Al2BP2As (I-4m2) (+2% axial strain in the [100] direction) was studied in r2SCAN (remark: without LO-TO splitting), where its highest zone-center phonon frequency equals 632 cm-1.